Simulation summary

According to DFT (PBEsol), wurtzite MgO [No. 186] has an electron effective mass m* of 0.34 m0.
According to GFN1-xTB (tight binding), a nanosheet of WSSe (uniaxial strain εxx = +4%, x ∥ shortest lattice vector) has an electron effective mass m* of 0.41 m0.
At the DFT (PBE) level, 6H-SiC [P63mc] (+5.4% shear strain between [11-20] and [0001]) shows an electron effective mass m* of 0.49 m0. Experimentally, unstrained SiC (6H, P63mc) has an electron mass of 0.61 m_e.
According to DFT (r2SCAN), Hg₆CdCaS₈ [No. 111] has an electron effective mass m* of 0.08 m0.
According to DFT (PBE), a nanosheet of BiSbI₆ (uniaxial strain εxx = +2%, x ∥ shortest lattice vector) has an electron effective mass m* of 0.54 m0.
According to PBEsol+U, Zn2Sn2P3As [C2] (-1% biaxial strain in the (010) plane) has an electron effective mass m* of 0.07 m0.
At the DFT (r2SCAN) level, Ta3BiN4O4 [Cm] (remark: doubtful) shows an electron effective mass m* of 2.04 m0.
At the DFT (PBE) level, AgKBrI [No. 160] shows an electron effective mass m* of 0.29 m0.